Computed values

| crystal | space group | system | functional | remark | result |
|---|---|---|---|---|---|
| Ba2ZnBiSb | Cmc21 | - | PET-OMat-S (machine-learned potential) | - | K_0 29 GPa |
| monoclinic Sr₂CaLaTe₄ | P2/m, monoclinic | - | PET-OMAD-S (machine-learned potential) | - | K_0 38 GPa |
| tetragonal Ta₂Mo₃(110) | P4/mmm, tetragonal | 6.7 Å film | LDA | - | N(E) within ~0.2 eV of E_F 1.086 states/eV per atom |
| tetragonal PtAl₄Ga | P4/mmm, tetragonal | - | PBEsol | - | V/N 17.6 Å^3/atom |
| tetragonal CoPt₂(110) | I4/mmm, tetragonal | 5.7 Å film | HSE06 | - | magnetic moment 1.06 μB per atom |
| monoclinic V₅Mo₇(100) | C2/m, monoclinic | 19.4 Å film | HSE12s | doubtful: it includes the strain energy of another functional's geometry | specific surface energy 3.23 J m-2 |
| orthorhombic Ni₅Al₃ | Cmmm, orthorhombic | - | SCAN+rVV10 | - | N(E) within ~0.4 eV of E_F 0.449 states/eV per atom |
| monoclinic CuBiO₃(001) | P2₁/c, monoclinic | 12.6 Å film | HSE06 | - | ionization potential (IP) 6.30 eV |
| orthorhombic HgZn₂S₃ | Imm2, orthorhombic | - | MACE-MPA-0 (machine-learned potential) | - | V/N 22.2 Å^3/atom |
| monoclinic MnCoFe₆Pd₂Ni₂ | Pm, monoclinic | - | MACE-MPA-0 (machine-learned potential) | - | formation energy 0.04 eV per atom |
| Zr3TiN4 | C2/m | - | r2SCAN | - | a-axis lattice constant 10.57 Å; unit-cell parameter b 3.190 Å; length of lattice vector c 5.526 Å; β (conventional cell) 99.99 ° |
| orthorhombic Ba₂AuSe | Cmcm, orthorhombic | - | HSE06 | - | N(E) within ~0.2 eV of E_F 0.490 states/eV per atom |